Sr$_2$AlTaO$_6$ (strontium aluminum tantalate) (P4/mmm, no. 123), -2% equibiaxial strain in (001) by DFT (PBEsol) → energy difference ΔE with respect to the unstrained lattice 13.46 meV per atom, average in-plane stress (tensile positive) -9.040 GPa
InP (indium phosphide), shear strain of +3.6% between the [110] and [001] directions by r2SCAN meta-GGA → energy difference ΔE with respect to the unstrained lattice 4.780 meV per atom, shear stress σ$_s$ 1.650 GPa
Y2Sc4InN7 (I4mm), +2.25% shear strain between [100] and [001] by DFT (PBEsol) → energy difference ΔE with respect to the unstrained lattice 2.586 meV per atom, shear stress σ$_s$ 2.981 GPa
ordered In$_{0.5}$Al$_{0.5}$N (Cm, no. 8), +3% strain along [100], no Poisson relaxation by RPBE → energy difference ΔE with respect to the unstrained lattice 8.832 meV per atom, tension-positive uniaxial stress 7.105 GPa